{"formula": "Sc3Ga2N5", "sg": "I-4m2", "case": "-3.6% biaxial strain in the (001) plane", "xc": "SCAN+rVV10", "electron effective mass m* [m0]": 0.90}
{"formula": "trigonal Ti₃W₃Al₂C₄", "sg": "P3m1, trigonal", "case": "-1.6% uniaxial strain along [0001]", "xc": "WC", "DOS near E_F (about ±0.4 eV) [states/eV per atom]": 0.381}